AuCrTe2 (space group R-3m), (11-20) surface, 3.9 Å film by AM05 -> E_vac − EF 4.94 eV
ScZn2Ga2 (space group I4/mmm), Al substituting for Ga, 1 in 10 by r2SCAN+SOC (remark: doubtful: it includes the strain energy of another functional's geometry) -> energy of substitution 0.32 eV
SrLa4Ag5 (space group P4/mmm) by HISS -> theoretical energy gap 0.00 eV
2H-VSe2 (space group P63/mmc) by HSE06+D3(BJ) (remark: doubtful) -> theoretical energy gap 0.20 eV
ScPdIn5 (space group P4/mmm), neutral Sc vacancy, 28-atom cell by HSEsol -> near-Fermi-level density of states (DOS, window half-width ≈ 0.4 eV) 0.297 states/eV per atom
SrIrPdGa2 (space group P4/nmm), (100) surface, 4.3 Å film by r²SCAN -> E_vac − EF 2.98 eV
CrMo2CN2 (space group P-6m2), (11-20) surface, 4.2 Å film by PBEsol+DMFT -> theoretical energy gap 0.00 eV
Hg2PoTe (space group P4/mmm) by GGA-PBEsol -> mean atomic volume 28.1 Å3/atom
ordered TiS0.5Te1.5 (space group Pm), ultrathin sheet, 1 layer by r2SCAN+D3(BJ) (remark: doubtful) -> E_vac − EF 5.01 eV
Rb2Au6SnSi (space group R3m) by HSE (remark: doubtful: it includes the strain energy of another functional's geometry) -> E_form -0.23 eV atom⁻¹
Cr2TaNbC4 (space group R-3m), (11-20) surface, 4.6 Å film by r2SCAN+rVV10 -> theoretical energy gap 0.00 eV
Ti5In2Bi (space group I4/mmm), (100) surface, 6.3 Å film by r²SCAN -> average distance from each atom to its closest neighbor 2.884 Å, film thickness t from the outermost nuclear positions 4.543 Å, shortest interatomic distance d_min 2.805 Å
Mg3La4Co2 (space group P2/m), (110) surface, 9.9 Å film by r²SCAN -> near-Fermi-level density of states (DOS, window half-width ≈ 0.2 eV) 0.869 states/eV per atom
LaZr2Sn (space group Cmcm), (001) surface, 8.8 Å film by HISS -> E_vac − EF 3.31 eV
Hf3Zr2S9Te (space group Cm) by r2SCAN+D3(BJ) -> E_form -1.79 eV atom⁻¹
ScNiAlN (space group P4/nmm), (100) surface, 6.6 Å film by r2SCAN+rVV10 -> E_surf 1.88 J m-2